BeTi2B2O8 [I-42m, tetragonal] / r2SCAN+U / energy of formation: -3.0 eV/atom
RbGaO2 (rubidium gallium oxide) [Pbca, orthorhombic] / r2SCAN+rVV10 / energy of formation: -2.1 eV/atom
Lu2PtTe (lutetium platinum telluride) [R-3m, rhombohedral] / r2SCAN / energy of formation: -1.3 eV/atom
Sc2BC2 [I4/mmm, tetragonal] / r2SCAN / energy of formation: -0.7 eV/atom
In3O (indium oxide) [I4/mmm, tetragonal] / r2SCAN / energy of formation: -0.7 eV/atom
Tl3VSe4 [Pnma] / r2SCAN / energy of formation: -0.7 eV/atom
NaNiF3 (sodium nickel fluoride) [Cmcm, orthorhombic] / r2SCAN / energy of formation: -2.6 eV/atom
MgCdSi2AsP3 [P1, triclinic] / r2SCAN / energy of formation: -0.4 eV/atom
MgZnBe2S4 (magnesium zinc beryllium sulfide) [I-4, tetragonal] / r2SCAN+rVV10 / energy of formation: -1.2 eV/atom
CsMgZnBiSe [C2221, orthorhombic] / r2SCAN / energy of formation: -0.8 eV/atom
Sr-Mg-Pd compound SrMg5Pd [Cmcm, orthorhombic] / r2SCAN / energy of formation: -0.2 eV/atom
KNaCaSiS4 [Cc, monoclinic] / HSE06 / energy of formation: -1.4 eV/atom